Computed values

- copper zinc indium sulfide Cu2ZnIn2S5 [C222_1]: r2SCAN volume 20.9 Å^3/atom
- aluminum titanium nitride AlTi3N4 [Pm-3m]: r2SCAN K0 287 GPa
- CuInSeS [I2_12_12_1]: HSE06 HSE06 lattice thermal conductivity in the a direction at 300 K from the phonon BTE 5.86 W/m·K, HSE06 phonon thermal conductivity in the b direction at 300 K from Boltzmann transport theory 5.49 W/m·K, HSE06 lattice thermal conductivity κ_lat in the c direction at 300 K from the phonon Boltzmann equation 5.61 W/m·K, Λ50 at 300 K (phonon BTE, HSE06) 203.3 nm, average lattice thermal conductivity without isotope scattering at 300 K from the Boltzmann transport equation using HSE06 5.68 W/m·K, fraction of the scattering of heat-carrying phonons arising from four-phonon (4ph) processes in an HSE06 Boltzmann transport calculation at 300 K 16.7 %
- calcium metatantalate [Pbcn], (010) slab: r2SCAN valence band maximum below the vacuum level 7.53 eV
- LiNbO3-type lithium metatantalate, gap: HSE06, wavelength: 589, thickness: 500: r2SCAN with independent particles and HSE06's gap difference in optical absorption threshold between polarizations 0.12 eV, linear absorption coefficient at a wavelength of 589 nm 0.00 per μm, photovoltaic efficiency limit for an absorber thickness of 500 nm 0.0 %, independent-particle electronic dielectric constant 4.31, Abbe value 31.8 [experiment: electronic permittivity 4.497 (single crystal, in the basal plane, 300 K, polarized infrared reflectivity)]
- Sn4As3 [R-3m]: Eliashberg theory (on r2SCAN's linear response, with PBEsol's spin-orbit correction) product λ⟨ω²⟩ of EPC constant and mean square phonon frequency in r2SCAN, with any SOC correction 93 meV², logarithmic moment ω_log of the Eliashberg spectral function at the r2SCAN level, after any spin-orbit correction 11.3 meV
- hafnium iron nitride Hf4FeN2 [Cmcm]: r2SCAN (remark: the magnetic order is undecided) net spin moment 0.00 μ_B/atom
- potassium lithium copper fluoride K2LiCuF6 [Fm-3m], temperature: 300, mass of: Li, mass: 1.0: Boltzmann equation in r2SCAN+U, with Li's mass set to 1 (remark: without scattering by spins) average lattice thermal conductivity at 300 K (BTE, r2SCAN+U) with the atomic mass of one element changed 3.00 W/m·K, lattice thermal conductivity along the most conductive direction at 300 K from the Boltzmann transport equation (r2SCAN+U, atomic mass of one element changed) 3.00 W/m·K, lowest directional κL at 300 K (r2SCAN+U, phonon BTE, one element's mass altered) 3.00 W/m·K, lattice thermal conductivity anisotropy ratio κ_max/κ_min at 300 K (BTE, r2SCAN+U, one element's mass changed) 1.00, mean lattice thermal conductivity κl at 300 K with all elements monoisotopic and one assigned a different mass (Boltzmann transport, r2SCAN with a Hubbard U) 3.00 W/m·K, κL along a at 300 K (r2SCAN+U BTE, one element's mass changed) 3.00 W/m·K
- Mn-Ga compound MnGa2 [P-1]: r2SCAN net spin moment 0.00 μ_B/atom
- Ta-Al compound TaAl2 [Immm]: r2SCAN net spin moment 0.00 μ_B/atom
- rock-salt hafnium monocarbide: G₀W₀@r2SCAN inelastic lifetime τ of 2 eV electrons in the G0W0 approximation 16.7 fs, inelastic mean free path of electrons at 2 eV from one-shot GW 18.0 nm, inelastic mean free path of electrons at 5 eV from one-shot GW 4.13 nm, G0W0 quasiparticle lifetime of holes 2 eV below the Fermi level 14.4 fs, G0W0 hole inelastic mean free path at 2 eV 8.2 nm
- GdH2Cl [R-3m]: Boltzmann equation in r2SCAN+rVV10 fraction of the phonon thermal conductivity carried by interband tunneling at 300 K (r2SCAN BTE) 0.64 %, average phonon broadening relative to mode frequency at 300 K from the BTE with the r2SCAN functional 1.27 %
- La2Ni2Cd3 [Cmmm], (101) surface, no spin: r2SCAN WF 3.13 eV
- Ag2ZnSiS4 [I-4]: r2SCAN+rVV10 volume 20.5 Å^3/atom
- hafnium zirconium oxide Hf2Zr2O [P4/mmm]: r2SCAN calculated electronic band gap 0.00 eV
- MgCd2Se3 [Imm2]: HSE06 calculated electronic band gap 2.11 eV